Simulation summary

the O-site N dopant in amorphous InGaZnO (In/Ga/Zn = 3/1/1) (O site, d(O–Zn) = 1.91, 1.94 Å and d(O–In) = 2.10 Å in the pristine structure, EF = E_CBM, chemical potentials from ½N2 and ½O2) was studied in DD-PBE0 (remark: a learned potential made the glass; not checked against measurements, and a related check on crystals missed; one site in one model; may include the glass's own relaxation), where its formation energy (charge -1) equals 3.99 eV.
Within hybrid DFT (HSE06), erbium substituting for silicon (Er_{Si}) in beta-Si3N4 (remark: this charge state isn't settled) is found to have a distance from the Er atom to its nearest neighbour, N (charge +1) of 2.19 Å, a displacement of the Er atom from the lattice site (charge +1) of 2.10 Å, a distance from the Er atom to its nearest neighbour, N (charge 0) of 2.18 Å, a displacement of the Er atom from the lattice site (charge 0) of 2.10 Å, a distance from the Er atom to its nearest neighbour, N (charge -1) of 2.09 Å and a displacement of the Er atom from the lattice site (charge -1) of 0.18 Å.
Within LAK on r2SCAN geometries, an In atom (bonded to 6 O; 3.97 Å from the defect) at an O vacancy holding one H (charge -1; as H on metal; the missing O was bonded to 3 In; nearest metals In at 1.7 Å, In at 1.9 Å, In at 2.4 Å, Ga at 3.4 Å and In at 3.4 Å) in amorphous InGaO_x (In/Ga = 1/1) (remark: such values missed their lab check, which had only other elements; a learned potential made the glass; metals trap two of the electrons, and in HSE06 such forms are almost never as stable as charge +1) is found to have a quadrupole coupling C_Q of ¹¹⁵In of 218 MHz.
gaseous SnH2Et2 (name: diethyldihydridotin) was studied in ωB97X-D3(BJ), where its Hirshfeld charge on the Sn atom equals 0.40 e, its Hirshfeld charge on each lone H on the central Sn equals -0.10 e and its Hirshfeld charge on each ethyl ligand equals -0.10 e.
Within scalar-relativistic LDA, an isolated pair of neutral C and Nb atoms (lowest electronic state found, head-on collision, by centre-of-mass energy) (remark: not checked against measurements) is found to have a distance of closest approach (at 1 eV) of 1.259 Å, a distance of closest approach (at 3 eV) of 1.225 Å, a distance of closest approach (at 10 eV) of 1.138 Å, a distance of closest approach (at 30 eV) of 1.002 Å, a distance of closest approach (at 100 eV) of 0.803 Å and a distance of closest approach (at 300 eV) of 0.602 Å.
The reaction BuCN → C5H8N* + H* (by C-H scission, on the surface's metal atoms; BuCN = pentanenitrile) on clean (100) surface of TiN (surface cell area 1.16 nm²) was studied in r2SCAN+rVV10 (remark: not checked against measurements), where its reaction energy (from the separated reactants to the adsorbed products) equals -1.05 eV.
The band of the O-H stretch of weakly hydrogen-bonded OH bonded to two Al (3 modes per cell) at the reacting site before the step O-H* + O-HfCl3* → (O)2HfCl2* + HCl (earlier: HfCl4 binds at O-H and loses Cl as HCl) on hydroxylated α-Al2O3(0001) surface with 15.3 bridging OH groups per nm² (1.4 nm² surface cell) was studied in DFT-PBEsol (remark: not checked against measurements; rough, from few k-points), where its infrared intensity (per cell, summed over both in-plane directions) equals 560 km/mol.
(Al, Cl) co-doped anatase TiO2 (1 Al_Ti + 1 Cl_O in 16 f.u.) (stress-free, lowest-energy arrangement identified) was studied in HSE06 on r2SCAN+rVV10 geometries (remark: the same calculation in r2SCAN+rVV10 missed its lab check; the rutile cell can't hold a distortion that may lower it; these methods wrongly put other TiO2 phases below rutile), where its energy relative to the rutile phase equals -50.1 meV per formula unit.
Within r2SCAN+rVV10, 4H-SiC(0001), with one H on each top Si atom, after adsorbing 6.1 HCl per nm² (0.98 nm² supercell) (remark: a rebuilt layer, which a real surface needn't reach; on the hexagonally stacked one of this polytype's two terraces) is found to have a mean Bader charge (added Cl bonded to 1 Si) of -0.78 e and a mean Cl-Si bond length (added Cl bonded to 1 Si) of 2.058 Å.
a freestanding (001)-oriented Hf0.5Zr0.5O2 thin film 3 cation layers thick, cut from the ferroelectric orthorhombic Pca2_1 phase (c as the polar axis, Hf layers alternating with Zr layers, 26 Å² surface cell with 2 H2O added to each side and 1 H⁺ removed from the positive side and placed on the negative side) was studied in HSE06 on r2SCAN+rVV10 geometries (remark: not checked against measurements; sensitive to the arrangement of H), where its vacuum level at the polarization's positive face minus that at its negative face equals 0.51 eV and its change in ionisation energy from the bare film (from the bulk band edge, mean of both faces) equals -1.62 eV.
Within r2SCAN+rVV10, the P21/c monoclinic phase of Hf0.5Zr0.5O2 with Ga dopants at 6.25% of cation sites and charge-neutralizing O vacancies at 1.56% of sites (in-plane lattice fixed to the polar phase's (001) plane at -2% biaxial strain, most stable orientation of this phase, one Hf15Zr15Ga2O63 special quasirandom structure) (remark: not checked against measurements) is found to have a mean static permittivity (at fixed strain) of 17.8, a static permittivity normal to the film (at fixed strain, with its long axis along the film's normal and its twofold axis in the film's plane) of 15.6, a mean optical permittivity of 4.71, a lowest principal static permittivity (at fixed strain) of 15.1, a middle principal static permittivity (at fixed strain) of 18.7 and a highest principal static permittivity (at fixed strain) of 19.7.
An In atom (bonded to 5 O; 3.29 Å from the defect) at an O vacancy holding two H (charge +2; as one H on metal and a hydroxyl; the missing O was bonded to 3 In and 1 Zn; nearest metals In at 1.9 Å, In at 2.3 Å, Zn at 2.6 Å, In at 2.8 Å and In at 3.4 Å) in a-InGaZnO (In:Ga:Zn = 10:1:1) was studied in DFT (r2SCAN) (remark: not checked against measurements; a learned potential made the glass; without the cell's charged background, about 0.2 eV higher per unit of positive charge; with the core hole its sign may differ), where its initial-state In 1s binding-energy shift (relative to its element's mean in the defect-free film) equals 0.30 eV and its initial-state In 1s binding-energy shift (relative to the same atom without the defect) equals 0.48 eV.